We ran r2SCAN+U on monoclinic VFeZnO<sub>5</sub> (C2/c, no. 15) and found that its max. AM spin splitting is 0.23 eV, its avg. altermagnetic splitting ΔE<sub>avg</sub> is 0.063 eV and its energy by which the lowest altermagnetic ordering is favored over its best non-AM competitor is 1.7 meV per magnetic atom.

When monoclinic BaV<sub>2</sub>O<sub>10</sub>As<sub>2</sub> (Cc, no. 9) is calculated with r2SCAN+U, the max. AM spin splitting is 0.01 eV, the avg. altermagnetic splitting ΔE<sub>avg</sub> is 0.001 eV and the energy by which the lowest altermagnetic ordering is favored over its best non-AM competitor is 0.2 meV per magnetic atom.

We ran DFT (r2SCAN) on orthorhombic Cu<sub>2</sub>Ho<sub>2</sub>O<sub>5</sub> (Pna2<sub>1</sub>, no. 33) and found that its max. AM spin splitting is 0.04 eV, its avg. altermagnetic splitting ΔE<sub>avg</sub> is 0.004 eV and its energy by which the lowest altermagnetic ordering is favored over its best non-AM competitor is 0.4 meV per magnetic atom.

When hexagonal CoNi<sub>2</sub>O<sub>3</sub> (P6<sub>3</sub>/mmc, no. 194) is calculated with r2SCAN+U, the max. AM spin splitting is 0.16 eV, the avg. altermagnetic splitting ΔE<sub>avg</sub> is 0.018 eV and the energy by which the lowest altermagnetic ordering is favored over its best non-AM competitor is 12.4 meV per magnetic atom.

We ran r2SCAN+U on monoclinic VFeNiO<sub>5</sub> (C2/c, no. 15) and found that its max. AM spin splitting is 0.36 eV, its avg. altermagnetic splitting ΔE<sub>avg</sub> is 0.080 eV and its energy by which the lowest altermagnetic ordering is favored over its best non-AM competitor is 13.0 meV per magnetic atom.

When orthorhombic CoNi<sub>5</sub>LiO<sub>8</sub> (Immm, no. 71) is calculated with r2SCAN+U, the max. AM spin splitting is 0.19 eV, the avg. altermagnetic splitting ΔE<sub>avg</sub> is 0.034 eV and the energy by which the lowest altermagnetic ordering is favored over its best non-AM competitor is 30.6 meV per magnetic atom.

We ran r2SCAN+U on YTi2O5 (Cc) and found that its max. AM spin splitting is 0.10 eV, its avg. altermagnetic splitting ΔE<sub>avg</sub> is 0.033 eV and its energy by which the lowest altermagnetic ordering is favored over its best non-AM competitor is -0.1 meV per magnetic atom.

We ran DFT (r2SCAN) on tetragonal RuNaO<sub>2</sub>F<sub>2</sub> (P-42<sub>1</sub>m, no. 113) and found that its max. AM spin splitting is 0.52 eV, its avg. altermagnetic splitting ΔE<sub>avg</sub> is 0.159 eV and its energy by which the lowest altermagnetic ordering is favored over its best non-AM competitor is 0.0 meV per magnetic atom.

When orthorhombic FeCuTeO<sub>5</sub>F (Pna2<sub>1</sub>, no. 33) is calculated with r2SCAN+U, the max. AM spin splitting is 0.11 eV, the avg. altermagnetic splitting ΔE<sub>avg</sub> is 0.018 eV and the energy by which the lowest altermagnetic ordering is favored over its best non-AM competitor is 0.5 meV per magnetic atom.

When tetragonal RuAlO<sub>4</sub> (I4<sub>1</sub>md, no. 109) is calculated with DFT (r2SCAN), the max. AM spin splitting is 0.78 eV, the avg. altermagnetic splitting ΔE<sub>avg</sub> is 0.180 eV and the energy by which the lowest altermagnetic ordering is favored over its best non-AM competitor is 13.8 meV per magnetic atom.

We ran DFT (r2SCAN) on ramsdellite MnO<sub>2</sub> (Pnma, no. 62) and found that its max. AM spin splitting is 0.22 eV, its avg. altermagnetic splitting ΔE<sub>avg</sub> is 0.021 eV and its energy by which the lowest altermagnetic ordering is favored over its best non-AM competitor is 0.9 meV per magnetic atom.

When tetragonal VFe<sub>2</sub>O<sub>5</sub> (P4<sub>1</sub>22, no. 91) is calculated with r2SCAN+U, the max. AM spin splitting is 0.46 eV, the avg. altermagnetic splitting ΔE<sub>avg</sub> is 0.171 eV and the energy by which the lowest altermagnetic ordering is favored over its best non-AM competitor is 17.3 meV per magnetic atom.